{"compound": "InPt4Sc3", "space_group": "R-3m", "system": "(10-10) facet, 4.0 Å thin film", "method": "DFT (r2SCAN)", "specific surface energy [J/m^2]": 1.47}
{"compound": "tetragonal strontium hafnate", "space_group": "I4/mcm", "system": "Rh on the Sr site (Rh_{Sr}), substituted fraction x = 1/6", "method": "DFT-PBEsol", "substitution energy E_sub [eV]": 9.17}
{"compound": "Ti2Hf5C7", "space_group": "P-1", "system": "neutral interstitial C (C_{i}), 42-atom supercell, referenced to the pure elements", "method": "DFT (LDA)", "remark": "doubtful: it includes the strain energy of another functional's geometry", "defect formation energy [eV]": 1.89}
{"compound": "Al4BaO7", "space_group": "P63/m", "method": "DFT-PBEsol", "electron effective mass [m_e]": 0.43}
{"compound": "NiAs-type SnPt", "space_group": "P63/mmc", "system": "Fe on the Pt site (Fe_{Pt}), substituted fraction x = 1/16", "method": "OFR2", "remark": "doubtful: it includes the strain energy of another functional's geometry", "substitution energy E_sub [eV]": 1.45}
{"compound": "Ga4Cu2YCa", "space_group": "Amm2", "system": "(010) facet, 10.6 Å thin film", "method": "DFT-PBEsol", "DOS within ~0.2 eV of EF [states/eV per atom]": 0.423}
{"compound": "Hg5CdSe2Te4", "space_group": "Cm", "system": "neutral interstitial Se (Se_{i}), 36-atom supercell, referenced to the pure elements", "method": "DFT-PBEsol", "defect formation energy [eV]": 1.16}
{"compound": "ordered Hf0.8Zr0.2Se1.6Te0.4", "system": "neutral Zr-on-Hf antisite (Zr_{Hf}) (site 2 of 4) in a sheet, periodic cell with 30 atoms", "method": "MS1", "remark": "doubtful: the cell may not be fully relaxed", "electron affinity [eV]": 4.94}
{"compound": "PtCoGe4", "space_group": "R-3m", "method": "DFT (r2SCAN)", "DOS within ~0.2 eV of EF [states/eV per atom]": 0.235}
{"compound": "Ge2STe", "space_group": "P21/m", "system": "(010) surface, 6.0 Å film", "method": "hybrid DFT (HSE06)", "computed band gap [eV]": 1.31}
{"compound": "Hf2TiAl3", "space_group": "P63/mmc", "system": "(10-10) surface, 13.9 Å film", "method": "hybrid DFT (HSE06)", "DOS within ~0.2 eV of EF [states/eV per atom]": 0.662}
{"compound": "RhLaSi2", "space_group": "P21/m", "system": "(100) facet, 8.8 Å thin film", "method": "hybrid DFT (HSE06)", "DOS within ~0.2 eV of EF [states/eV per atom]": 0.348}
{"compound": "MgY2CoC", "space_group": "P4/mmm", "method": "vdW-DF3-opt2", "DOS within ~0.4 eV of EF [states/eV per atom]": 0.604}
{"compound": "MgPd3O6", "space_group": "Cmmm", "system": "neutral Mg vacancy, 40-atom cell", "method": "SOGGA", "remark": "doubtful: the moment doesn't fit the electron count, so bands are partly filled on this k-mesh", "net spin magnetization integrated over the cell [Bohr magnetons]": 1.014, "highest spin magnetic moment among all atomic sites [Bohr magnetons]": 0.096}
{"compound": "Mo6CaTe6", "space_group": "P-6", "system": "neutral Ca-on-Mo antisite (Ca_{Mo}) (site 1 of 2), periodic cell with 26 atoms", "method": "DFT (r2SCAN)", "mean outward displacement of first-shell atoms from the defect site [Å]": 0.064, "largest atomic shift in the host crystal [Å]": 0.363}
{"compound": "Hf2YCa3As6", "space_group": "C2/m", "method": "r²SCAN+SOC", "DOS within ~0.4 eV of EF [states/eV per atom]": 0.272}
{"compound": "TiLaGe3", "space_group": "P63/mmc", "system": "neutral Ge vacancy (V_{Ge}), periodic cell with 30 atoms", "method": "DFT (r2SCAN)", "mean outward displacement of first-shell atoms from the defect site [Å]": 0.035, "largest atomic shift in the host crystal [Å]": 0.097}
{"compound": "MnBaP2Se8", "space_group": "P-3", "method": "SevenNet-l3i5 (machine-learned potential)", "remark": "without LO-TO splitting", "maximum zone-center phonon frequency (no LO-TO splitting) [1/cm]": 401}
{"compound": "In2Pt3", "space_group": "P63/mmc", "system": "Sr on the In site (Sr_{In}) (site 1 of 3), substituted fraction x = 1/16", "method": "r²SCAN+SOC", "DOS within ~0.4 eV of EF [states/eV per atom]": 0.276}
{"compound": "Nb2PdAl3", "space_group": "P63/mmc", "system": "(10-10) surface, 9.0 Å film", "method": "DFT (r2SCAN)", "WF [eV]": 4.07}
{"compound": "Sc2MgN", "space_group": "P63/mmc", "method": "DFT-PBEsol", "heat of formation [eV per atom]": -1.05}
{"compound": "RaLi2GeTe4", "space_group": "I-42m", "method": "DFT-PBEsol", "heat of formation [eV per atom]": -0.83}
{"compound": "Ni4LaB", "space_group": "P6/mmm", "system": "C on the B site (C_{B}), substituted fraction x = 1/6", "method": "DFT (r2SCAN)", "substitution energy E_sub [eV]": 1.11}
{"compound": "In3RhMg12", "space_group": "P4/mmm", "method": "optB88-vdW", "DOS within ~0.4 eV of EF [states/eV per atom]": 0.439}